Calculated properties

orthorhombic Ca3InN3 (space group Cmcm) by r2SCAN meta-GGA → average vibrational frequency of the calcium atoms 214 1/cm, average vibrational frequency of the indium atoms 141 1/cm, average vibrational frequency of the nitrogen atoms 390 1/cm
ZnGa2SeS3 (space group P1) by r2SCAN meta-GGA → average vibrational frequency of the zinc atoms 146 1/cm, average vibrational frequency of the gallium atoms 183 1/cm, average vibrational frequency of the selenium atoms 161 1/cm, average vibrational frequency of the sulfur atoms 266 1/cm
tetragonal ordered CdSn0.5Si0.5P2 (space group I-4) by r2SCAN meta-GGA → average vibrational frequency of the cadmium atoms 99 1/cm, average vibrational frequency of the tin atoms 136 1/cm, average vibrational frequency of the silicon atoms 345 1/cm, average vibrational frequency of the phosphorus atoms 292 1/cm
Na2Tm2B2TeO10 (space group P21/c) by r2SCAN meta-GGA → average vibrational frequency of the sodium atoms 169 1/cm, average vibrational frequency of the thulium atoms 144 1/cm, average vibrational frequency of the boron atoms 903 1/cm, average vibrational frequency of the tellurium atoms 264 1/cm, average vibrational frequency of the oxygen atoms 485 1/cm